With transition-state theory on rev-vdW-DF2//r²SCAN+rVV10, we obtain for HCOOH adsorbed on methylated amorphous SiO2 with 2.8 Si-CH3/nm² and 1.4 OH/nm² (model of SiOCH) (in-plane cell area 1.45 nm²) (remark: not checked against measurements; one patch of a glass that a learned potential made; the slab may have a lower form) a Arrhenius activation energy of molecular desorption (250 °C) of 0.62 eV, a log10 of the rate constant of molecular desorption in s⁻¹ (150 °C) of 9.2, a log10 of the rate constant of molecular desorption in s⁻¹ (250 °C) of 10.6, a log10 of the rate constant of molecular desorption in s⁻¹ (350 °C) of 11.6 and a log10 of the rate constant of molecular desorption in s⁻¹ (450 °C) of 12.2.
With r²SCAN with semicore states, we obtain for an O atom (bonded to 1 In, 1 Ga and 1 Zn at 1.84 to 2.08 Å) in InGaZnO4 in the amorphous phase (sample 8, generated by quenching, no defect introduced) (remark: such values missed their lab check; a learned potential made the glass) a quadrupole coupling C_Q of ¹⁷O of 5.36 MHz.
Calculations on polar o-ZrO2 with 3.12% of the cations replaced by Ca and 1.56% of the O sites left vacant as compensation ((111)-oriented film at +3% biaxial strain, single Zr31CaO63 special quasirandom structure, lowest unconstrained polarization-switching path found for 32 formula units) with DFT (PBEsol) (remark: not checked against measurements) yield a switching barrier of 11.1 meV per formula unit.
Calculations on the reaction GeH4(g) → GeH3* + H* (dissociative adsorption) at the two atoms of one dimer (bare Si and bare Si) on Si(001)-(2×1) with all other surface sites capped by Cl (in-plane supercell area 2.36 nm²) with rev-vdW-DF2//r²SCAN+rVV10 (remark: r2SCAN+rVV10 missed its lab check on barriers) yield an activation barrier (from the adsorbed state) of 0.30 eV, a transition-state energy (relative to the separated reactants) of -0.28 eV and a reverse barrier of 2.04 eV.
With transition-state theory on rev-vdW-DF2//r²SCAN+rVV10, we obtain for the reaction RuO4 → RuO3* + O* at a full inhibitor layer of butanal (bound by butanal → C4H7O* + ½ H2; 3.8 per nm²), less one molecule per cell, on clean (0001) facet of Ru (cell footprint 1.57 nm², gas pressure set to 10 Pa) (remark: not checked against measurements; from a constrained structure, not a true saddle; its electronic state is in doubt; the inhibitors move aside, over an unknown barrier; with estimated vibrations) a log10 of the rate constant of the reaction from the adsorbed state in s⁻¹ (250 °C) of 12.9.
With ωB97M-V//ωB97X-D3(BJ), we obtain for gaseous Cu(acac)(N2)⁺ (cation of: (acetylacetonato)(dinitrogen)copper) a ground-state spin multiplicity of 2.
Calculations on Pca2_1 ZrO2:(Y,Si) with 12.5% Y and 6.25% Si on the cation sublattice and 3.12% charge-compensating V_O on the O sublattice (stress-free, Zr26Y4Si2O62 SQS supercell, one configuration) with DFT (PBEsol) (remark: not checked against measurements) yield a lattice constant a of 5.237 Å, a lattice constant b of 5.084 Å and a lattice constant c of 5.104 Å.
Calculations on a single gas-phase pair of neutral Zn atoms (lowest electronic state found, unrestricted calculation) with scalar-relativistic CCSD(T) (remark: unlike r2SCAN's) yield a net number of unpaired spins (1.4 Å apart) of 0.00.
Calculations on Ba3Pt4Al4 (space group Cmcm, orthorhombic) (relaxed using the r2SCAN functional, b the shortest axis and c the longest) with r2SCAN meta-GGA yield a product ρλ of resistivity and mean free path (constant mean free path, along a) of 26.4 ×10⁻¹⁶ Ω m², a product ρλ of resistivity and mean free path (constant mean free path, along b) of 36.3 ×10⁻¹⁶ Ω m², a product ρλ of resistivity and mean free path (constant mean free path, along c) of 24.2 ×10⁻¹⁶ Ω m² and a product ρλ of resistivity and mean free path (constant mean free path, from the conductivity's mean over directions) of 28.1 ×10⁻¹⁶ Ω m².
Calculations on a surface O atom (bonded to H and 2 Al, and to Ti of the adsorbate; donating 2 H bonds to O; level with the adsorbate-free surface's top heavy atom; one of 3 alike) beside intact adsorbed TiCl4 on α-Al2O3 (0001) (hydroxylated, bridging OH: 15.3 nm⁻²) (surface concentration Γ = 0.73 nm⁻²) with PBEsol ΔSCF on r²SCAN+rVV10 geometries (remark: its lab check passed, but had no case like this) yield a core-level O 1s binding energy (from the vacuum level of the adsorbate-free surface, calibrated to one measured line) of 535.92 eV and a core-level O 1s binding-energy shift (relative to the substrate's own line) of 1.58 eV.
With BEEF-vdW on rescaled rev-vdW-DF2 geometries, we obtain for Ag in place of one Si atom 2.6 Å below the Si-terminated MnP-type RhSi(011) surface (axes b < a < c) (remark: the same calculation in rev-vdW-DF2 missed its lab check on pure metals) a substitution energy (Ag taken from solid Ag, Si returned to solid Si) of 3.22 eV and a segregation energy (from the like site 4.2 Å deep, negative if this site is favored) of -0.20 eV.
With ωB97M-V//ωB97X-D3(BJ), we obtain for the gas-phase dissociation Si(OMe)3(OAc)⁻ → Si(OMe)2(OAc)⁻ (rearranged) + OCH3 (remark: not checked against measurements; the ion is at best metastable) a dissociation energy at 0 K of 2.89 eV.
With rev-vdW-DF2, we obtain for BH2OC(CH3)(CHC(CH3)(O)) on Cu(111) a zero-point energy change on adsorption of -0.1 eV, a net Bader charge on the adsorbate of -0.47 e, a work function change on adsorption (one adsorbate per 0.9 nm²) of -1.06 eV and a highest harmonic wavenumber of the adsorbate of 3104 cm-1.
With r2SCAN meta-GGA, we obtain for the Ti_Al-H_i pair in copper dialuminide (space group I4/mcm, tetragonal) (θ phase structure, 96-site supercell, 3.49 Å apart, sharing no host neighbours, H beside 2 Al) (remark: not checked against measurements; the interaction reaches far, so further shells and periodic images may matter) a binding energy (positive if they attract) of -0.073 eV.
With transition-state theory on r²SCAN+rVV10, we obtain for the reaction Mo(CO)6 → Mo(CO)5* + CO* at a full inhibitor layer of methanethiol (bound by MeSH → CH3S* + ½ H2; 7.8 per nm²) on bare Mo(110) (1.54 nm² cell, gas at 10 Pa) (remark: not checked against measurements; from a constrained structure, not a true saddle; with estimated vibrations) a Arrhenius activation energy of the reaction from the adsorbed state (250 °C) of 1.02 eV, a log10 of the prefactor of the reaction from the adsorbed state in s⁻¹ (250 °C) of 9.0, a log10 of the rate constant of the reaction from the adsorbed state in s⁻¹ (250 °C) of -0.9, a log10 of the reverse rate constant in s⁻¹ (250 °C) of 10.2 and a log10 of the forward rate per site in s⁻¹, ignoring the reverse reaction (250 °C) of -9.8.
With r²SCAN + Boltzmann transport with a constant mean free path, we obtain for CuZr2S4 (space group Fd-3m) (r2SCAN structure) (remark: not checked against measurements) a transverse orbital magnetoresistance Δρ/ρ (averaged over three axes, with field times mean free path at 100 T nm) of 0.50 %, a transverse orbital magnetoresistance Δρ/ρ (averaged over three axes, with field times mean free path at 1000 T nm) of 18 %, a longitudinal orbital magnetoresistance Δρ/ρ (averaged over three axes, with field times mean free path at 100 T nm) of 0.048 % and a longitudinal orbital magnetoresistance Δρ/ρ (averaged over three axes, with field times mean free path at 1000 T nm) of 1.2 %.
With PBEsol on HSE06 geometries, we obtain for F on the O site adjacent to an O-site vacancy (F_{O}–V_{O}) in monoclinic hafnium(IV) oxide (charge 0, spin 1/2, on the O site with 4 Hf at a mean 2.20 Å and the O site with 3 Hf at a mean 2.08 Å, about C1 symmetry, nucleus: Hf with 6 O at 2.04 to 2.25 Å, 3.29 Å from the atom with the most spin) (remark: hardly checked against measurements for such a metal; the orbital term is left out, and may be large; the isotropic part lacks core polarization) an isotropic ¹⁷⁷Hf hyperfine coupling a of 31.9 MHz and an axial ¹⁷⁷Hf hyperfine coupling b (A∥ = a + 2b) of 3.89 MHz.
Calculations on the reaction Hf(NEtMe)4 → C12H31HfN4* + H* (by C-H scission; Hf(NEtMe)4 = tetrakis(ethylmethylamido)hafnium) at a full inhibitor layer of acetylacetone (enol) (bound by Hacac → C5H7O2* + ½ H2; 2.7 per nm²) on clean (110) facet of W (in-plane cell area 1.48 nm²) with r²SCAN+rVV10 yield a reacting C-H distance at the transition state of 1.69 Å, a reacting H-W distance at the transition state of 1.96 Å and a reacting C-W distance at the transition state of 3.10 Å.
Calculations on an extra Sn atom in amorphous TaC (relaxed from the largest voids, mean over sites) with PBEsol on r²SCAN geometries (remark: the same calculation in r2SCAN missed its lab check; a learned potential made the glass; the glass settled further at some sites; some hops don't start from their lowest state; single hops understate the barrier to diffusion) yield a barrier of the easiest single hop of 2.43 eV and a solution energy at the easiest hop's saddle (against bulk Sn) of 3.36 eV.
Calculations on the gas-phase dissociation SiMe3(NHSiMe3)⁺ → SiMe3 + NHSiMe3⁺ (rearranged) with ωB97M-V//ωB97X-D3(BJ) (remark: not checked against measurements) yield a dissociation energy at 0 K of 2.36 eV.
Calculations on wurtzite-phase Al0.75Sc0.25N in which 2.08% vacancies on the cation sublattice are compensated by 2.08% vacancies on the nitrogen sublattice (stress-free, Al35Sc12N47 SQS supercell, one configuration) with DFT (PBEsol) (remark: the same calculation in r2SCAN+rVV10 missed its lab check) yield an electromechanical coupling kt² of 23.0 %.
With r²SCAN-D4/SMD//B3LYP-D4, we obtain for neutral aqueous hydrolysis of Si(CH3)(NH2)2–NHSiH3 (a cluster mimicking SiCN) at the Si–N bond (associative reaction in pure water with 3 more waters included explicitly) (remark: this method missed its lab check) a Gibbs energy of the fourth transition state relative to the separated reactants (Si-N breaks, 25 °C) of 11.7 kJ/mol and a Gibbs energy of the product complex relative to the separated reactants (25 °C) of -49.8 kJ/mol.
Calculations on perovskite LaAlO3 ((110) film at 0% biaxial strain, space group C2/c, pseudocubic axes a ≤ b, single domain at 0 K and fixed strain) with DFT (PBEsol) (remark: not checked against measurements; its symmetry isn't settled) yield a permittivity between fields of ±1 MV/cm (normal to the film) of 28.7, a polarization induced by 1 MV/cm (normal to the film) of 2.46 μC/cm² and an energy density stored at 1 MV/cm (normal to the film) of 1.24 J/cm³.
With PBE0-D3(BJ), we obtain for gaseous [FeBr2]2 (remark: a ground state's spin is unsure) a dipole moment of 0.01 D, a HOMO energy of -8.09 eV, a calculated HOMO-LUMO gap of 4.88 eV, a zero-point energy of 11.0 kJ/mol, a standard entropy at 298 K of 453 J/(mol K) and a harmonic wavenumber of the strongest infrared band of 340 cm-1.
With r2SCAN meta-GGA, we obtain for wurtzite GaN with Ca on 6.25% of the cation sites and compensating vacancies on 2.08% of the N sites (stress-free, one quasi-random Ga45Ca3N47 cell, uniform polarization reversal through the layered hexagonal structure) (remark: not checked against measurements) a switching barrier of 411.6 meV per formula unit, an energy of the reversed state relative to the start, with the dopants left in place of 1.2 meV per formula unit and a spontaneous polarization (half the charge switched along c) of 125.3 μC/cm².
With HSE06 hybrid DFT, we obtain for Al on the Zr site (Al_{Zr}) in monoclinic zirconium(IV) oxide (space group P21/c, monoclinic) (charge +1, spin 1, about C1 symmetry, nucleus: Zr with 7 O at 2.03 to 2.28 Å, 2.28 Å from the atom with the most spin) (remark: a lower, rearranged state exists) a quadrupole coupling eQVzz/h of ⁹¹Zr of -43.1 MHz, a field-gradient asymmetry η of 0.23, a net spin on the atom (in its Voronoi cell) of -0.022 electrons, a net s spin on the atom (in its PAW sphere) of -0.004 electrons, a net p spin on the atom (in its PAW sphere) of -0.001 electrons and a net d spin on the atom (in its PAW sphere) of -0.016 electrons.
With ωB97M-V without VV10//ωB97X-D3(BJ), we obtain for gaseous Mo(NtBu)2(NH2)2 (name: diamidobis(tert-butylimido)molybdenum) a dipole moment of 1.03 D.
Calculations on the reaction Zn(py)2* + 2 F* → Zn vacancy + ZnF2(py)2(g) (py = pyridine) at a top Zn atom (originally bonded to 5 F) on ZnF2(110) (1.65 nm² cell) with RPBE//r²SCAN+rVV10 (remark: not checked against measurements; a state may be metastable) yield a desorption energy of the etch product of 1.08 eV.
Calculations on the gas-phase dissociation Zr(CF3)(OMe)3 → Zr(OMe)3 + CF3 with r²SCAN-D4//ωB97X-D3(BJ) (remark: not checked against measurements) yield a bond dissociation energy at 0 K of 3.03 eV.
With RPBE//rev-vdW-DF2, we obtain for H elimination from adsorbed cyclo[CH(SiH2)CHCHCHCH] to adsorbed cyclo[CH(SiH)CHCHCHCH] plus adsorbed H on the Si-terminated NbSi2(10-12) surface an activation barrier from the adsorbed reactant of 0.79 eV.
With r2SCAN meta-GGA, we obtain for a Ga atom (neighbours O at 1.82, 1.90, 1.97 and 1.98 Å; H at 1.74 Å; nearest metal Ga at 2.79 Å; 1.74 Å from the defect) at interstitial H (charge -1; as H on metal; nearest metals Ga at 1.7 Å, In at 2.0 Å, Ga at 3.1 Å, Ga at 3.2 Å and Ga at 3.2 Å) in amorphous indium gallium oxide with an atomic In:Ga ratio of 1:5 (remark: such values missed their lab check; a learned potential made the glass; usually not the lowest form at this charge; includes a lasting rearrangement of the glass) a quadrupole coupling C_Q of ⁷¹Ga of -6.3 MHz and a field-gradient asymmetry η of 0.48.
Calculations on an In atom (bonded to 6 O at 2.14 to 2.41 Å) in amorphous In-Ga-Zn oxide (In:Ga:Zn = 1:2:1) (defect-free, quenched sample 2) with HSE06 on r²SCAN geometries (remark: such values missed their lab check, which had only other elements; a learned potential made the glass) yield a quadrupole coupling C_Q of ¹¹⁵In of 222 MHz.